DFT results

* Li3Fe2(PO4)3 in P21/c: r2SCAN+U hole mass (at 4° from a) 3.4 m_e, hole mass (at 4° from the normal to the ab plane) 4.8 m_e, hole mass (along b) 32 m_e
* La$_{2}$TiNbN$_{5}$ in Cmc2$_{1}$: r2SCAN volume 13.9 Å³/atom
* Y$_{2}$Fe$_{5}$B$_{4}$ in Fmmm: r2SCAN volume 11.9 Å³/atom
* BaZn$_{2}$Al$_{2}$ in I4/mmm: r2SCAN elastic constant (C11) 101 GPa, elastic constant (C12) 15.2 GPa, elastic constant (C13) 37.8 GPa, elastic constant (C33) 82.1 GPa, elastic constant (C44) 31.8 GPa, elastic constant (C66) 26.5 GPa
* BaCu$_{2}$Sn$_{2}$ in C2/m: r2SCAN plasma frequency 3.87 eV, rms Fermi velocity 5.79 ×10⁵ m/s, resistivity times mean free path 20.7 ×10⁻¹⁶ Ω m², lowest plasma frequency 3.35 eV, highest plasma frequency 4.20 eV, resistivity times mean free path along best axis 18.1 ×10⁻¹⁶ Ω m²
* WFeRuIr in Pmmm: r2SCAN interband ε2 (3 eV) 33, interband ε2 (5 eV) 10
* Y$_{4}$Se$_{2}$S in R$\bar{3}$m: r2SCAN+rVV10 absorption of a small sphere in water (400 to 700 nm) 36 μm²/μm³, absorption of a small sphere in water (700 to 1350 nm) 10 μm²/μm³
* Hf$_{6}$WSb$_{2}$ in P$\bar{6}$2m: r2SCAN colour CIELAB (L*) 78, colour CIELAB (a*) 1, colour CIELAB (b*) 2, colour CIELAB (C*) 2
* WMo in P2$_{1}$/m: r2SCAN unscreened plasma energy of free electrons 7.82 eV, least unscreened plasma energy over polarisations 7.73 eV, lowest plasmon 10.84 eV, sunlight absorbed by an opaque piece 36 %, daylight through a 10 nm film 15 %, width of hyperbolic range 0.00 eV
* Li3Mg2USe6 in #12: r2SCAN electron density of states mass 8.5 m_e, effective density of conduction states at 300 K 6.2e+20 per cm³, distance to the next conduction band of its spin 0.00 eV, hole density of states mass 24 m_e, effective density of valence states at 300 K 3e+21 per cm³, distance to the next valence band of its spin 0.05 eV
* Ca$_{4}$Ag$_{3}$F$_{12}$ in Im$\bar{3}$: r2SCAN shear modulus 21.2 GPa, Young's modulus 57.7 GPa, Poisson ratio 0.36, density 3.85 g/cm³, hydrostatic bulk modulus 70.2 GPa, universal anisotropy index 0.54
* LaTa$_{4}$O$_{12}$ in Im$\bar{3}$m: r2SCAN field gradient's asymmetry (O) 0.23, quadrupole coupling size (O) 0.544 MHz, highest NQR line (O) 0.161 MHz